| Formula | System | Theory | Remark | Result |
|---|---|---|---|---|
| *RhCl(CO)₂ → *Rh(CO)₂ + *Cl on Rh(211) predosed with boron to 10.3 atoms nm⁻² | cell cross-section 1.07 nm^2 | harmonic transition-state theory on RPBE//rev-vdW-DF2 | may be too fast, as any rise to the separated fragments isn't counted | log10 of the probability of reaction per surface impingement from the gas at 300 °C 0.0 |
| the reaction CH3OH* → CH2OH* + H* on Mo(321) precovered with 1.8 acac per nm² | 1.67 nm² cell, acac: acetylacetonate | harmonic transition-state theory on RPBE//rev-vdW-DF2 | the layer has a lower arrangement that the search missed; any barrier to entering the layer is left out | log10 γ (reaction probability per gas-phase collision with the surface, no blocking by the layer, 300 °C) -7.5 |
| the reaction Ir(CH2CHCH2)3* → Ir(CH2CHCH2)2(CH2CCH2)* + H* on Ir(111) precovered with 5.6 CO per nm² | 1.61 nm² cell | harmonic transition-state theory on RPBE//rev-vdW-DF2 | the barrier may be too low, as DFT didn't follow the whole path; any barrier to entering the layer is left out; may be too fast, as any rise to the separated fragments isn't counted | log10 γ (reaction probability per gas-phase collision with the surface, no blocking by the layer, 300 °C) -18.5 |
| the reaction Ru(C6H6)(chd)* → Ru(chd)* + C6H6* on Ru(10-15) precovered with 5.9 NH per nm² | 1.69 nm² cell, chd: 1,3-cyclohexadiene | harmonic transition-state theory on RPBE//rev-vdW-DF2 | the layer rearranges into a higher form than its reference, and a lower one may exist; the search may have missed a lower arrangement of the layer; may be too fast, as any rise to the separated fragments isn't counted | log10 γ (reaction probability per gas-phase collision with the surface, no blocking by the layer, 300 °C) -16.9 |